First-principles data

Compound & Case & Method & Remark & Result \\
\hline
NiGa on BP(001) & - & r²SCAN & - & interfacial energy σ 1.15 J m⁻² \\
Te_Ge at the NiGe(010)/Ge(001) interface & impurity sheet density 1.55×10¹⁴ cm⁻² & HSE & a lone dopant may differ; an idealized interface; the same calculation in r2SCAN failed its lab check & energy change on moving the impurity from bulk germanium to the interface -1.36 eV; interfacial segregation energy relative to bulk NiGe -0.49 eV; solute partitioning energy from germanium into NiGe -0.87 eV \\
WSeS/ZrSe$_{3}$ heterobilayer & - & HSE06 with r2SCAN's spin-orbit shift & - & theoretical bandgap of ZrSe$_{3}$ 1.222 eV; theoretical bandgap of WSeS 1.904 eV \\
Ba(110) on LaScO$_{3}$(001) (orthorhombic perovskite type) & - & r2SCAN+rVV10 & this method failed a lab check: a work of adhesion's change between two substrates & ideal work of separation 0.84 J m⁻²; work of adhesion (limited to the metal's work of cohesion) 0.80 J m⁻²; contact angle θ 0 degrees \\
Cu(001) on Bi$_{2}$O$_{3}$(010) (bismite type) & - & r2SCAN+rVV10 with HSE06 band edges & - & Schottky barrier height for electrons 1.20 eV \\
film of Zr(0001) on CdCN$_{2}$(01$\bar{1}$2) & - & r2SCAN+rVV10 with HSE06 band edges & this method failed a lab check: a barrier's change between two metals on one substrate & Schottky barrier height for electrons 1.27 eV; Schottky barrier height for holes 2.33 eV \\
K$_{2}$HgO$_{2}$(001) deposited on tetragonal PbTiO$_{3}$(210) & - & r2SCAN+rVV10 with HSE06 band edges & - & VBO (K$_{2}$HgO$_{2}$ relative to PbTiO$_{3}$) -1.08 eV; CBO (K$_{2}$HgO$_{2}$ relative to PbTiO$_{3}$) -0.66 eV \\
ZnGa$_{2}$Te$_{4}$(100) deposited on LuNiSb(100) & - & r2SCAN+rVV10 with HSE06 band edges & - & VBO (ZnGa$_{2}$Te$_{4}$ relative to LuNiSb) -0.53 eV; CBO (ZnGa$_{2}$Te$_{4}$ relative to LuNiSb) 0.67 eV \\